Calculated properties

The (10-10) surface of Zr3RhNi2Ga3 in P-62m (6.0 Å film) was studied in HISS, where its electronic DOS in a window of about ±0.2 eV centered on the Fermi energy equals 0.696 states/eV per atom.
The (100) surface of tetragonal NpAsS in P4/nmm (5.7 Å film) was studied in LDA, where its electronic DOS in a window of about ±0.2 eV centered on the Fermi energy equals 2.433 states/eV per atom, its spin polarization around the Fermi energy equals 98.33 % and its maximum site-projected spin moment equals 3.158 μ_B.
Within r²SCAN+D3(BJ)-ATM, tetragonal In$_4$AgRh$_5$ in P4/mmm is found to have an electronic DOS in a window of about ±0.2 eV centered on the Fermi energy of 0.341 states/eV per atom.
Within r²SCAN+SOC, the (010) surface of monoclinic Mo$_2$WNb$_3$ in Cm (9.6 Å film) is found to have an electronic DOS in a window of about ±0.2 eV centered on the Fermi energy of 0.991 states/eV per atom.
A slab cut parallel to the (100) plane of Al$_3$ZnTi$_2$ (about 8 Å thick (on the ordered crystal's own axes), with In for the outermost Al) was studied in TM, where its electronic DOS in a window of about ±0.2 eV centered on the Fermi energy equals 0.646 states/eV per atom.
The (100) surface of Hf3Si2 in P4/mbm (7.0 Å film) was studied in r2SCAN, where its electronic DOS in a window of about ±0.2 eV centered on the Fermi energy equals 0.991 states/eV per atom.
tetragonal ZnAgSr$_2$ in P4/mmm was studied in r2SCAN, where its electronic DOS in a window of about ±0.2 eV centered on the Fermi energy equals 0.793 states/eV per atom and its mean Fermi velocity ⟨v$_F$⟩ equals 4.995 10⁵ m/s.
The (10$\bar{1}$0) surface of trigonal Bi$_2$NiAu in P$\bar{3}$m1 (15.0 Å film) was studied in r²SCAN+rVV10 (remark: doubtful), where its electronic DOS in a window of about ±0.2 eV centered on the Fermi energy equals 0.459 states/eV per atom.
Within LDA, the (100) surface of monoclinic Au$_6$HfMg$_5$ in C2/m (20.9 Å film) is found to have an electronic DOS in a window of about ±0.2 eV centered on the Fermi energy of 0.396 states/eV per atom.
Within r²SCAN+rVV10, tetragonal NiNb$_8$ in I4/mmm is found to have an electronic DOS in a window of about ±0.2 eV centered on the Fermi energy of 0.932 states/eV per atom.
The (11-20) surface of PdNiSn2 in P-3m1 (8.0 Å film) was studied in WC, where its electronic DOS in a window of about ±0.2 eV centered on the Fermi energy equals 0.646 states/eV per atom.
The (110) surface of tetragonal Sn$_2$InSe$_4$ in I$\bar{4}$2d (7.0 Å film) was studied in MS-B86bl, where its electronic DOS in a window of about ±0.2 eV centered on the Fermi energy equals 0.262 states/eV per atom.
The (010) surface of Sr2CaAu in Pnma (20.6 Å film) was studied in r2SCAN, where its electronic DOS in a window of about ±0.2 eV centered on the Fermi energy equals 0.892 states/eV per atom.
hexagonal InNbTaC in P$\bar{6}$m2 was studied in PBEsol, where its electronic DOS in a window of about ±0.2 eV centered on the Fermi energy equals 0.414 states/eV per atom, its G$_H$ equals 109.7 GPa, its Hill-averaged Young's modulus equals 273.4 GPa, its elastic stiffness c11 equals 322.8 GPa, its elastic stiffness c12 equals 88.27 GPa and its elastic stiffness c13 equals 124.3 GPa.
orthorhombic Mo$_3$TaCN in Imm2 was studied in r²SCAN-L, where its electronic DOS in a window of about ±0.2 eV centered on the Fermi energy equals 0.403 states/eV per atom.
Within r2SCAN, the (010) surface of monoclinic ordered MoP$_{1.5}$As$_{0.5}$ in Cm (4.7 Å film) is found to have an electronic DOS in a window of about ±0.2 eV centered on the Fermi energy of 0.601 states/eV per atom.
The (100) surface of TiIr2Ga in I4/mmm (6.1 Å film) was studied in r²SCAN+SOC, where its electronic DOS in a window of about ±0.2 eV centered on the Fermi energy equals 0.800 states/eV per atom.
Within PBEsol, hexagonal GaScMg in P$\bar{6}$2m is found to have an electronic DOS in a window of about ±0.2 eV centered on the Fermi energy of 0.265 states/eV per atom, a G$_H$ of 53.74 GPa, a Hill-averaged Young's modulus of 128.2 GPa, an elastic stiffness c11 of 129.5 GPa, an elastic stiffness c12 of 32.69 GPa and an elastic stiffness c13 of 44.71 GPa.
Within PBEsol, a (100)-oriented surface of CePdAl3 in I4mm (4.3 Å thick film) is found to have an electronic DOS in a window of about ±0.2 eV centered on the Fermi energy of 2.123 states/eV per atom.
The (101) surface of tetragonal Au$_2$Pd$_3$Pt in P4/mmm (13.6 Å film) was studied in r2SCAN, where its electronic DOS in a window of about ±0.2 eV centered on the Fermi energy equals 1.198 states/eV per atom.
Within HSE06, the (001) surface of orthorhombic CrMo$_4$W$_4$ in Fmmm (13.2 Å film) is found to have an electronic DOS in a window of about ±0.2 eV centered on the Fermi energy of 0.563 states/eV per atom.
Within LDA, Ba2Pd6SiAs in R-3m is found to have an electronic DOS in a window of about ±0.2 eV centered on the Fermi energy of 0.410 states/eV per atom.
Within r2SCAN, the (11$\bar{2}$0) surface of trigonal MoTaN$_2$ in P$\bar{3}$m1 (5.7 Å film) is found to have an electronic DOS in a window of about ±0.2 eV centered on the Fermi energy of 0.501 states/eV per atom.
hexagonal Al$_3$AuPt$_2$Zr$_3$ in P$\bar{6}$2m was studied in SOGGA, where its electronic DOS in a window of about ±0.2 eV centered on the Fermi energy equals 0.505 states/eV per atom.